Computed values

* BaAu2Ga5 (C2/m): r²SCAN field gradient Vzz (Au) 8.07 ×10²¹ V/m², field gradient's asymmetry (Au) 0.06
* hexagonal Bi₂CuZr₆ (P6̄2m), Va_Bi (q = 0) center, Bi-rich: r²SCAN (remark: ends as Cu on Bi's site, 4.9 Å from a vacancy of Cu) change of net moment 0.0 μB
* monoclinic GeP₇ (P2₁/c): r²SCAN energy above hull 79 meV/atom
* triclinic SnHgAg₂I₆ (P1): r2SCAN+rVV10 field gradient Vzz (Hg) 42.7 ×10²¹ V/m², field gradient's asymmetry (Hg) 0.05, quadrupole coupling size (Hg) 400 MHz, highest NQR line (Hg) 200 MHz
* polar orthorhombic ZrO₂, Ba_Zr center, optimal growth conditions for forming the defect: r2SCAN with HSE06 band edges formation energy with Fermi level at valence band top (charge 0) 5.00 eV, formation energy with Fermi level at valence band top (charge -2) 8.02 eV
* Mn2PdAu2 (C2/m): r2SCAN+SOC magnetic anisotropy constant 0.80 MJ/m³, magnetic anisotropy energy 0.20 meV per magnetic atom
* monoclinic SnTiO₃ (P2₁/m), Sb_Sn center, optimal growth conditions for forming the defect: r2SCAN+rVV10 with HSE06 band edges (remark: further charges may be stable) formation energy with Fermi level at valence band top (charge +1) -0.63 eV
* tetragonal Fe₂BaSe₄ (I4/m): r2SCAN+SOC orbital moments (spins along c, Fe) 0.070 μB, orbital moments (spins along a, Fe) 0.070 μB
* hexagonal AlAuZr (P6₃mc): r²SCAN quadrupole coupling size (Au) 98.4 MHz, highest NQR line (Au) 49.2 MHz
* NbN/CdZnTe₂(001): r²SCAN interface energy 0.99 J/m²
* tetragonal Al₆AuPtLa₂ (P4mm): r²SCAN field gradient Vzz (Pt) -1.33 ×10²¹ V/m², field gradient's asymmetry (Pt) 0.00, field gradient Vzz (Au) 1.04 ×10²¹ V/m², field gradient's asymmetry (Au) 0.00, quadrupole coupling size (Au) 13.8 MHz, highest NQR line (Au) 6.90 MHz
* rhombohedral MnMgSe₂ (R3m): r2SCAN+rVV10 rms displacement at 298 K (Mg, c) 0.136 Å, rms displacement at 298 K (Mg, perpendicular to c) 0.127 Å, rms displacement at 298 K (Mn, c) 0.132 Å, rms displacement at 298 K (Mn, perpendicular to c) 0.131 Å, rms displacement at 298 K (Se, c) 0.126 Å, rms displacement at 298 K (Se, perpendicular to c) 0.121 Å
* tetragonal IrLaAsO (P4/nmm): r²SCAN field gradient Vzz (Ir) 2.90 ×10²¹ V/m², field gradient's asymmetry (Ir) 0.00
* Er3Ir4Ge13 (Pm-3n): r²SCAN field gradient Vzz (Ir) 4.83 ×10²¹ V/m², field gradient's asymmetry (Ir) 0.00, quadrupole coupling size (Ir) 95.3 MHz, highest NQR line (Ir) 47.6 MHz
* monoclinic Al₂AuY₂ (C2/m), Mössbauer signal from 197Au nuclei: r²SCAN quadrupole splitting (Au) 1.93 mm/s, field gradient Vzz (Au) 18.2 ×10²¹ V/m², field gradient's asymmetry (Au) 0.10
* NbAu₂/β-Ga₂O₃(2̄01): r2SCAN with HSE06 band edges (remark: this method failed its lab check) electron barrier 0.49 eV, hole barrier 3.70 eV
* orthorhombic Ca₂GeN (Cmcm): r²SCAN (remark: metallic, and in good metals electrons carry most of the heat) bulk over shear modulus 2.35, longitudinal sound speed 5.13 km/s, transverse sound speed 2.67 km/s, mean sound speed 2.99 km/s, Debye temperature 330 K, minimum lattice thermal conductivity 0.80 W/(m K)
* monoclinic TiSe₂O₆ (P2₁/c), Nb_Ti center: r2SCAN with HSE06 band edges (remark: further charges may be stable) transition level above valence band (+1/0) 3.48 eV, transition level below conduction band (+1/0) 0.54 eV
* Cu3NiO6 (Cmmm): HSE06 sizes of the largest moments within atomic spheres (Cu) 1.09 μB, sizes of the largest moments within atomic spheres (Ni) 1.08 μB, sizes of the largest moments within atomic spheres (O) 0.39 μB
* orthorhombic SnPt₄Sb₃ (Pmm2): r²SCAN lowest plasmon 15.80 eV
* triclinic PdSi₃P₂ (P1): r2SCAN+SOC (remark: The undoped crystal's own electrons and holes change the coefficient by 10 μV/K or more up to 10¹⁸ per cm³ at 300 K, up to 10¹⁹ at 600 K and up to 10²⁰ at 900 K, and the second set's often at heavier doping and lower temperature too. Those values, of which some even have their sign reversed, hang on the gap, and on giving electrons and holes the same relaxation time. r2SCAN usually makes a gap too narrow. HSE06 gives these bands a gap of 0.35 eV) undoped Seebeck coefficient (300 K) -29 μV/K
* I4/mcm Fe2B(001) on Pbcn BiVO4(010): r2SCAN+rVV10 with HSE06 band edges (remark: this method failed a lab check: a barrier's change between two metals on one substrate) electron barrier 0.54 eV
* orthorhombic AuAgCaBa (Amm2): r²SCAN quadrupole coupling size (Au) 220 MHz, highest NQR line (Au) 119 MHz
* tetragonal Au₈Pt₄Y (I4/mmm): r²SCAN field gradient Vzz (Pt) -15.5 ×10²¹ V/m², field gradient's asymmetry (Pt) 0.44